DFT results

[r2SCAN with HSE06 band edges] Li2Mg2P3O9N [P213, no. 198], S-for-O substitution, site 12b at 0.01 0.89 0.21 (remark: further charges may be stable): emission width at 300 K (electron capture at charge +1) = 0.75 eV